BaCuInSeS2 (Cmcm) by r2SCAN+rVV10 -> density 5.52 g/cm³, energy above competing phases 64 meV/atom, cohesive energy 4.15 eV/atom